Computed values

A Ga atom (neighbours O at 1.78, 1.81 and 1.83 Å; nearest metal In at 2.95 Å; 3.72 Å from the defect) at an O vacancy holding one H (charge 0; as H on metal; the missing O was bonded to 1 In, 1 Ga and 1 Zn; nearest metals Zn at 1.9 Å, In at 2.2 Å, Ga at 2.9 Å, Zn at 3.3 Å and Zn at 3.7 Å) in amorphous mixed oxide of indium, gallium and zinc in the atomic proportions 1:3:2 was studied in DFT-r2SCAN (remark: a learned potential made the glass; this form is never the stable one in HSE06), where its net s spin on the atom (in its PAW sphere) equals 0.029 electrons, its net p spin on the atom (in its PAW sphere) equals 0.065 electrons and its net d spin on the atom (in its PAW sphere) equals 0.017 electrons.
A Ga atom (neighbours O at 1.83, 1.86 and 1.91 Å; nearest metal Ga at 3.18 Å; 2.68 Å from the defect) with the most spin in its sphere at an O vacancy holding one H (charge 0; as H on metal; the missing O was bonded to 2 Ga and 1 Zn; nearest metals Zn at 1.7 Å, Ga at 1.7 Å, Ga at 2.7 Å, Ga at 3.6 Å and In at 3.8 Å) in InGaZnO$_{4}$ (amorphous, low density, 4.75 g/cm³) was studied in LAK on r²SCAN geometries (remark: a learned potential made the glass; it may ionize in a larger cell; this form is never the stable one in HSE06), where its net s spin on the atom (in its PAW sphere) equals 0.097 electrons, its net p spin on the atom (in its PAW sphere) equals 0.075 electrons and its net d spin on the atom (in its PAW sphere) equals 0.006 electrons.
Within DFT-r2SCAN, an In atom (neighbours O at 2.10, 2.13, 2.14, 2.27, 2.28 and 2.29 Å; nearest metal In at 3.12 Å; 4.3 Å from the defect) at an O vacancy (charge +1; the missing O was bonded to 1 In and 2 Ga; nearest metals Ga at 1.7 Å, Ga at 2.2 Å, In at 2.2 Å, In at 3.2 Å and Ga at 3.2 Å) in amorphous In-Ga oxide (In:Ga = 3:1) (remark: a learned potential made the glass; this form is never the stable one in HSE06) is found to have a net s spin on the atom (in its PAW sphere) of 0.004 electrons, a net p spin on the atom (in its PAW sphere) of 0.003 electrons and a net d spin on the atom (in its PAW sphere) of 0.001 electrons.
A Zn atom (neighbours O at 1.96, 2.01, 2.15, 2.20 and 2.41 Å; H at 1.81 Å; nearest metal Zn at 2.82 Å; 1.81 Å from the defect) at interstitial H (charge 0; as H on metal; nearest metals Zn at 1.8 Å, Zn at 1.8 Å, Ga at 2.9 Å, Ga at 2.9 Å and Zn at 3.2 Å) in amorphous mixed oxide of indium, gallium and zinc in the atomic proportions 1:3:6 was studied in LAK on r²SCAN geometries (remark: a learned potential made the glass; the structure isn't a minimum in HSE06; this form is never the stable one in HSE06), where its net s spin on the atom (in its PAW sphere) equals -0.004 electrons, its net p spin on the atom (in its PAW sphere) equals 0.009 electrons and its net d spin on the atom (in its PAW sphere) equals 0.050 electrons.
Within LAK on r²SCAN geometries, an O atom (neighbours Ga at 1.86 Å (which has 5 O), Ga at 1.89 Å (3 O), Ga at 1.93 Å (5 O); 3.71 Å from the defect) at an O vacancy holding two H (charge +1; as one H on metal and a hydroxyl; the missing O was bonded to 3 Ga; nearest metals Ga at 2.0 Å, Ga at 2.2 Å, Ga at 2.6 Å, Ga at 2.7 Å and Ga at 2.9 Å) in amorphous Ga2O3 (remark: a learned potential made the glass; this form is never the stable one in HSE06) is found to have a net s spin on the atom (in its PAW sphere) of 0.008 electrons and a net p spin on the atom (in its PAW sphere) of 0.052 electrons.
Within DFT-r2SCAN, a Ga atom (neighbours O at 1.83, 1.91 and 1.93 Å; nearest metal Ga at 3.02 Å; 2.03 Å from the defect) with the most spin in its sphere at an O vacancy holding one H (charge 0; as H on metal; the missing O was bonded to 1 Ga and 3 Zn; nearest metals Ga at 2.0 Å, Zn at 2.0 Å, Zn at 2.3 Å, Zn at 2.6 Å and Ga at 3.5 Å) in amorphous gallium zinc oxide with an atomic Ga:Zn ratio of 1:2 (remark: a learned potential made the glass; this form is never the stable one in HSE06) is found to have a net s spin on the atom (in its PAW sphere) of 0.159 electrons, a net p spin on the atom (in its PAW sphere) of 0.113 electrons and a net d spin on the atom (in its PAW sphere) of 0.004 electrons.
A Zn atom (neighbours O at 1.97, 2.00, 2.02, 2.08 and 2.10 Å; nearest metal Ga at 2.96 Å; 7.36 Å from the defect) at interstitial H (charge 0; as H on metal; nearest metals Ga at 1.8 Å, In at 2.0 Å, Zn at 2.4 Å, In at 2.5 Å and Ga at 2.8 Å) in amorphous mixed oxide of indium, gallium and zinc in the atomic proportions 3:2:1 was studied in HSE06 on r²SCAN geometries (remark: a learned potential made the glass; the structure isn't a minimum in HSE06; this form is never the stable one in HSE06), where its net s spin on the atom (in its PAW sphere) equals -0.010 electrons, its net p spin on the atom (in its PAW sphere) equals -0.009 electrons and its net d spin on the atom (in its PAW sphere) equals 0.068 electrons.
Within DFT-r2SCAN, a Ga atom (neighbours O at 1.81, 1.82 and 1.90 Å; nearest metal Zn at 2.78 Å; 1.78 Å from the defect) with the most spin in its sphere at an O vacancy (charge +1; the missing O was bonded to 1 In, 2 Ga and 1 Zn; nearest metals Ga at 1.8 Å, In at 1.9 Å, Ga at 2.1 Å, Zn at 2.5 Å and Zn at 3.5 Å) in amorphous mixed oxide of indium, gallium and zinc in the atomic proportions 1:2:1 (remark: a learned potential made the glass; this form is never the stable one in HSE06) is found to have a net s spin on the atom (in its PAW sphere) of 0.051 electrons, a net p spin on the atom (in its PAW sphere) of 0.089 electrons and a net d spin on the atom (in its PAW sphere) of 0.019 electrons.
Within DFT-r2SCAN, a Zn atom (neighbours O at 1.88, 1.93 and 1.94 Å; nearest metal In at 3.00 Å; 2.14 Å from the defect) at an O vacancy (charge +1; the missing O was bonded to 3 In and 1 Zn; nearest metals In at 2.0 Å, Zn at 2.1 Å, In at 2.2 Å, In at 2.6 Å and Zn at 3.6 Å) in amorphous mixed oxide of indium, gallium and zinc in the atomic proportions 2:1:2 (remark: a learned potential made the glass; this form is never the stable one in HSE06) is found to have a net s spin on the atom (in its PAW sphere) of 0.003 electrons, a net p spin on the atom (in its PAW sphere) of 0.008 electrons and a net d spin on the atom (in its PAW sphere) of 0.009 electrons.
An O atom (neighbours Ga at 1.86 Å (which has 4 O), Ga at 1.88 Å (3 O), Zn at 1.96 Å (4 O); 3.07 Å from the defect) at an O vacancy (charge +1; the missing O was bonded to 2 Ga and 1 Zn; nearest metals Ga at 1.8 Å, Zn at 2.5 Å, Ga at 2.7 Å, Zn at 3.6 Å and Ga at 3.7 Å) in amorphous gallium zinc oxide with an atomic Ga:Zn ratio of 1:1 was studied in HSE06 on r²SCAN geometries (remark: a learned potential made the glass; this form is never the stable one in HSE06), where its net s spin on the atom (in its PAW sphere) equals 0.008 electrons and its net p spin on the atom (in its PAW sphere) equals 0.052 electrons.
Within LAK on r²SCAN geometries, an H atom (neighbours Ga at 1.57 Å (which has 3 O), Zn at 1.66 Å (4 O); nearest O at 2.24 and 2.65 Å) at an O vacancy holding one H (charge 0; as H on metal; the missing O was bonded to 1 In, 2 Ga and 1 Zn; nearest metals Ga at 1.8 Å, Zn at 2.1 Å, In at 2.3 Å, Ga at 2.5 Å and Ga at 3.5 Å) in amorphous mixed oxide of indium, gallium and zinc in the atomic proportions 1:4:1 (remark: a learned potential made the glass; it may ionize in a larger cell; this form is never the stable one in HSE06) is found to have a net s spin on the atom (in its PAW sphere) of 0.002 electrons.
Within DFT-r2SCAN, a Zn atom (neighbours O at 1.92, 1.96, 1.99 and 2.10 Å; nearest metal Zn at 2.79 Å; 4.49 Å from the defect) at an O vacancy (charge +1; the missing O was bonded to 1 Ga and 3 Zn; nearest metals Ga at 1.5 Å, Zn at 1.9 Å, Zn at 2.2 Å, Zn at 2.3 Å and Zn at 3.4 Å) in amorphous gallium zinc oxide with an atomic Ga:Zn ratio of 1:5 (remark: a learned potential made the glass; this form is never the stable one in HSE06) is found to have a net s spin on the atom (in its PAW sphere) of 0.002 electrons, a net p spin on the atom (in its PAW sphere) of 0.003 electrons and a net d spin on the atom (in its PAW sphere) of 0.004 electrons.